Computed values

* NiBe₃Mg₃O₈ in C2/m: HSE12 hole mass (harmonic mean over directions) 1.493 m_e, highest zone-centre vibration of the computed cell 743.5 cm⁻¹
* LuOBr in R-3m, two-dimensional crystal, 1 layer: rVV10 hole mass (harmonic mean over directions) 1.213 m_e
* K₂CsAsO₄ in I-42m: DFT-PBEsol (remark: doubtful) hole mass (harmonic mean over directions) 3.326 m_e
* SnBaS₃ in C2/m: DFT-PBEsol hole mass (harmonic mean over directions) 0.998 m_e, median energy of the optical transitions 5.427 eV